Simulation summary

compound & space group & method & remark & energy relative to the composition-weighted average of SrAsH and SrSbH in their P21/m forms [meV/atom] \\
\hline
AsH4Sb3Sr4 & Cm, #8 & ωB97X & doubtful: it includes the strain energy of another functional's geometry & 10.46 \\